According to r2SCANh, NbO2 (space group P4_2/n) has a net magnetic moment μ of 0.0 Bohr magnetons per atom.
According to r2SCAN meta-GGA, BeCoB (space group Pna2_1) has a formation energy per atom of -0.1 eV per atom.
At the r2SCAN+rVV10 level, Co3MnHfSc (space group R3m) shows a shear modulus of 55 GPa and a Young's modulus (Y) of 147 GPa.
At the G0W0@r2SCAN level, Al2BeSiN4 (space group Pc) shows a minimum vertical band gap from one-shot GW with spin-orbit coupling of 7.31 eV and a calculated difference between the direct and fundamental band gaps (G0W0+SOC) of 0.02 eV.
At the r2SCAN meta-GGA level, the (111) surface of Mg6SbAs3 (space group Ia-3) shows an E_vac − E_VBM of 4.5 eV.
According to r2SCAN+rVV10, Y2Cu3As4 (space group Cmcm) has a formation energy per atom of -0.8 eV per atom.
At the r2SCAN+U level, Mn2IF3 (space group Pc) shows a net magnetic moment μ of 0.0 Bohr magnetons per atom.
At the r2SCAN+rVV10 level, orpiment (As2S3) (no spin) shows a density ρ of 3.46 g cm⁻³ and a cohesive energy of 3.24 eV per atom. In the lab, As2S3 (orpiment, P21/c) shows a density of 3.43 g/cm³ (298 K). In the lab, As2S3 (phase not stated) shows a cohesive energy of 3.32 eV per atom (heats of formation).
At the r2SCAN meta-GGA level, Ba2Ge (space group P4/nmm) shows a compression modulus of 21 GPa.
At the r2SCAN meta-GGA level, ZnCo (space group Pmma) shows a formation energy per atom of 0.0 eV per atom.
At the r2SCAN+rVV10 level, VKO3 (010) (space group Pbcm) shows a surface energy σ of 0.4 J m-2.
At the HSE06 hybrid DFT level, BePbF6 (space group P2_1/m) shows a calculated direct band gap of 4.37 eV.
According to HSE06 hybrid DFT, BaSe (space group Cmcm) has a calculated energy gap of 2.6 eV. When BaSe (NaCl type, Fm-3m) is measured, the band gap is 3.42 eV (single crystal, 2 K, indirect, X conduction band to Gamma valence band).
At the r2SCAN meta-GGA level, Ti6ThN2 (space group I4/mmm) shows a density ρ of 6.57 g cm⁻³, a formation energy with respect to competing phases of 151 meV/atom, a cohesive energy of 5.67 eV per atom and a DOS at the Fermi level of 0.66 per eV per atom.
At the HSE06 hybrid DFT level, Ta3Pt5Sb5 (space group C2) shows a calculated energy gap of 1.1 eV.
At the r2SCAN+DMFT at 600 K with a fixed double counting, paramagnetic level, Rh3HfMg2 (space group P-3m1) shows a PM-state E_gap (DMFT) of 0.0 eV, a m*/m_band (DMFT) of 1.05, a DMFT Sommerfeld coefficient per mole of formula units of 2.8 mJ/(mol K²), a maximum root-mean-square z component of the instantaneous local moment in DMFT of 1.09 Bohr magnetons and a largest dynamically screened local magnetic moment along a single axis in the paramagnetic phase (DMFT) of 0.04 Bohr magnetons.
According to r2SCAN meta-GGA, Rh2Y3Ge (space group Pnma) has a volume of 22 Å³ per atom.
At the r2SCAN+U level, WCu3La4O12 (space group P6_3/mmc) shows a shear modulus of 47 GPa and a Young's modulus (Y) of 125 GPa.
At the r2SCAN+U+rVV10 level, Fe3(HPO4)(H2PO4)(OH)6·6H2O (space group P1) shows a net magnetic moment μ of 0.0 Bohr magnetons per atom.
According to r2SCAN+rVV10, 1T'-phase WS2 (space group P2_1/m) has a density ρ of 7.39 g cm⁻³, a cohesive energy of 5.58 eV per atom and a DOS at the Fermi level of 0.304 per eV per atom. Measurements on WS2 (P63/mmc) find a cohesive energy of 5.71 eV per atom (heats of formation). Measurements on WS2 (tungstenite, hexagonal, P63/mmc) find a density of 7.5 g/cm³ (283 K).
According to r2SCAN meta-GGA, MoTaLaNaO6 (space group P2_1) has a magnetisation with non-collinear order allowed of 0.00 T and a net moment per magnetic atom from an unconstrained noncollinear calculation of 0.00 Bohr magnetons.
At the r2SCAN+U level, Cu2FeAlO5 (space group P-1) shows a maximum local magnetic moment of 3.94 Bohr magnetons and a FM stabilisation energy against the most favourable competing order of -48 meV per magnetic atom.
According to HSE06 fit to orders, Cu2GeO4 (space group C2/m) (transition: Néel) has a mean-field Néel temperature T_N from HSE06 energy mapping of 299 K and a Curie-Weiss temperature from HSE06 energy mapping of -339 K. When Cu2GeO4 (spinel, I41/amd) is measured, the Curie-Weiss temperature is -89 K.
According to r2SCAN meta-GGA, AlFeSi (space group Cmce) has a shear modulus of 84 GPa and a Young's modulus (Y) of 203 GPa.
At the r2SCAN+rVV10 level, Sn3PtO5 (space group C2/c) shows a formation energy per atom of -1.7 eV per atom.
At the HSE06 hybrid DFT level, rock-salt LiBr shows a calculated direct band gap of 6.21 eV. Experiment gives it a band gap of 7.9 eV.
At the r2SCAN+U level, Co3NiMgO8 (space group R-3m) shows a density ρ of 4.72 g cm⁻³ and a formation energy with respect to competing phases of 107 meV/atom.
At the r2SCAN meta-GGA level, SrNaAs (space group P4/nmm) shows a shear modulus of 26 GPa and a Young's modulus (Y) of 64 GPa.
According to AFQMC on cohesion (against r2SCAN), Cd2SrO3 (space group P-3m1) has an AFQMC correction to the cohesive energy of -0.04 eV per atom.
According to r2SCAN meta-GGA, CsSr4YAs4 (space group P21/m) has a volume of 37 Å³ per atom.
According to HSE06 hybrid DFT, Fe17Rb13O32 (space group I-4) has a formation energy per atom of -1.7 eV per atom.
At the r2SCAN+U level, IrFeNa2O6 (space group P2_1/c) shows a calculated energy gap of 0.0 eV.